Simulation summary

[DFT-r2SCAN] MgCd4Te5 (space group I-4m2, no. 119), -1% biaxial strain in the (001) plane: energy relative to the unstrained structure = 0.866 meV/atom, average in-plane stress (tensile positive) = -0.403 GPa
[EAM (force field)] Ti2TaMo3 (space group Cmmm, no. 65), +1% uniaxial strain along [100]: energy relative to the unstrained structure = 1.212 meV/atom, σ_uniaxial (tensile > 0) = 2.370 GPa
[SOGGA11] Ca2BiBr (space group R-3m, no. 166), +2% uniaxial strain along [0001]: energy relative to the unstrained structure = 0.726 meV/atom, σ_uniaxial (tensile > 0) = 0.535 GPa
[MS1] A-type lanthanum(III) oxide, +3% uniaxial strain along [11-20], other dimensions held: energy relative to the unstrained structure = 8.400 meV/atom, σ_uniaxial (tensile > 0) = 5.618 GPa
[DFT-r2SCAN] orthorhombic bismuth metasilicate (space group Cmc21, no. 36), -1.5% biaxial strain in the (100) plane, other dimensions held: energy relative to the unstrained structure = 3.967 meV/atom, average in-plane stress (tensile positive) = -3.175 GPa
[DFT-r2SCAN] ScGaAlN3 (space group I4mm, no. 107), +4.5% biaxial strain in the (110) plane, other dimensions held: energy relative to the unstrained structure = 55.16 meV/atom, average in-plane stress (tensile positive) = 17.44 GPa
[optB88-vdW] CsClF6 (space group R-3, no. 148), +1.6% biaxial strain in the (0001) plane: energy relative to the unstrained structure = 0.380 meV/atom, average in-plane stress (tensile positive) = 0.700 GPa
[MACE-MPA-0 (machine-learned potential)] NbW4Mo (space group C2/m, no. 12), +3% uniaxial strain along [010]: energy relative to the unstrained structure = 13.63 meV/atom, σ_uniaxial (tensile > 0) = 8.834 GPa
[DFT (LDA)] B1 cadmium(II) sulfide, -0.5% biaxial strain in the (110) plane: energy relative to the unstrained structure = 0.422 meV/atom, average in-plane stress (tensile positive) = -0.714 GPa
[DFT (LDA)] AlBiSe (space group P21/m, no. 11), +1.2% uniaxial strain along [010]: energy relative to the unstrained structure = 0.719 meV/atom, σ_uniaxial (tensile > 0) = 0.738 GPa
[PET-OMAD-S (machine-learned potential)] Ta8Al (space group I4/mmm, no. 139), +1% biaxial strain in the (001) plane: energy relative to the unstrained structure = 1.631 meV/atom, average in-plane stress (tensile positive) = 1.429 GPa
[PET-OMat-S (machine-learned potential)] ScGaAl2N4 (space group P3m1, no. 156), -1% uniaxial strain along [0001]: energy relative to the unstrained structure = 0.931 meV/atom, σ_uniaxial (tensile > 0) = -2.446 GPa